Calculated properties

## BaAu2SnSb (space group I-4m2, tetragonal), (100) slab, slab thickness = 4.7 Å
MGGAC results
density of states within about 0.2 eV of the Fermi level: 0.429 states/eV per atom